{"compound": "interstitial H near the interface of SiO2 on relaxed Si0.5Ge0.5(001)", "system": "on the amorphous SiO2 side of interface 2 at 1.0 Å, 1 Ge + 1 Si neighbours in the +1 state and 1 Si in the -1 state", "method": "HSE06", "remark": "one site in one model; this method missed its lab check", "E(+1/-1) − EV, with EV of Si0.5Ge0.5 [eV]": 0.58, "conduction band minimum of Si0.5Ge0.5 minus the (+1/-1) charge transition level [eV]": 0.35, "(+1/-1) charge transition level above the a-SiO2 VBM [eV]": 4.84, "CTL (+1/-1) depth below the a-SiO2 CBM [eV]": 2.63}
{"compound": "a Ge vacancy with added 2 H near the interface of pseudomorphic Si0.5Ge0.5 on Si(001)", "system": "3.5 Å into the Si0.5Ge0.5 from interface 1", "method": "r2SCAN", "remark": "one site in one model; one charge is only metastable; the same calculation in HSE06 missed its lab check", "E(-1/-2) − EV, with EV of Si0.5Ge0.5 [eV]": 0.91}